Calculated properties

Crystal	Symmetry	Theory	Result
C5 Hf4 Nb1	I4/m, No. 87	r²SCAN	volume 12.2 Å³ per atom
Cu1 La1 Pt2 Sc1	I-4m2, No. 119	r²SCAN	interband ε2 (3 eV) 12; interband ε2 (5 eV) 7.9
H1 Li4 N1	I4₁/a, No. 88	r²SCAN	elastic constant (C11) 92.7 GPa; elastic constant (C12) 19.4 GPa; elastic constant (C13) 19.3 GPa; elastic constant (C33) 131 GPa; elastic constant (C44) 35.8 GPa; elastic constant (C66) 8.9 GPa
Cs1 F7 Sc2	Cmmm, No. 65	r²SCAN + spin-orbit coupling	valence spin splitting 0.00 meV; valence spin splitting coefficient α 0.00 eV Å; conduction spin splitting 0.00 meV; conduction spin splitting coefficient α 0.00 eV Å
Y4CoAt5	C2/m	r²SCAN+rVV10	states at the Fermi level per eV per atom of its element (Y 4d) 0.40; states at the Fermi level per eV per atom of its element (Co 3d) 0.15; states at the Fermi level per eV per atom of its element (At 6p) 0.031
Ca2 Pd1 Rh1 Zn1	Imm2, No. 44	r²SCAN	field gradient Vzz (Ca) -2.51 ×10²¹ V/m²; field gradient's asymmetry (Ca) 0.79; quadrupole coupling size (Ca) 2.47 MHz; highest NQR line (Ca) 0.494 MHz; field gradient Vzz (Rh) -10.7 ×10²¹ V/m²; field gradient's asymmetry (Rh) 0.55
Er1 Pd1 Sn1	P-62m, No. 189	r²SCAN	permittivity at 633 nm (ε1) -2.2; permittivity at 633 nm (ε2) 18
Ag5 Cl2 P1 S4	Amm2, No. 38	r²SCAN	distance to the next valence band 0.05 eV
CaZn6Si2	P4/mmm	r²SCAN	permittivity at 633 nm (ε1) -9.3; permittivity at 633 nm (ε2) 27
Au2 Ba1 Ca1	Amm2, No. 38	r²SCAN	colour CIELAB (L*) 67; colour CIELAB (a*) 14; colour CIELAB (b*) 3; colour CIELAB (C*) 14
Sr2AgIn7	P-4m2	r²SCAN	field gradient Vzz (Sr) 1.85 ×10²¹ V/m²; field gradient's asymmetry (Sr) 0.92; quadrupole coupling size (Sr) 13.6 MHz; highest NQR line (Sr) 2.11 MHz; field gradient Vzz (Ag) -4.58 ×10²¹ V/m²; field gradient's asymmetry (Ag) 0.00
B2 Ca2 Rh5 Ti1	P4/mbm, No. 127	r²SCAN	wavelength (dip in reflectance) 660 nm; reflectance (dip in reflectance) 46 %
FePt5	P-62m	r²SCAN	nearest neighbours (Pt–Pt) 2.76 Å; nearest neighbours (Fe–Pt) 2.77 Å
Cr2 Si6 W1	C222, No. 21	r²SCAN	energy above hull 57 meV/atom; cohesive energy 5.00 eV/atom; density 6.87 g/cm³; formation energy with spin-orbit coupling -0.218 eV/atom
NpCoC2	Amm2	r²SCAN	volume 12.4 Å³ per atom
Au3 Cu3 Mn1	P6₃/m, No. 176	r²SCAN	states at the Fermi level per eV per atom of its element (Mn 3d) 0.31; states at the Fermi level per eV per atom of its element (Cu 3d) 0.084; states at the Fermi level per eV per atom of its element (Au 5d) 0.078